According to r²SCAN, Ni2BiSbAsP (P2_1, no. 4) has a V/N of 18.0 Å³/atom.

At the GGA-PBEsol level, P substituting for Sb in a sheet of SbBO3 (1 in 6) shows a calculated max. energy gap near E_F of 3.357 eV and a calculated gap between the highest occupied and lowest unoccupied levels of 3.357 eV.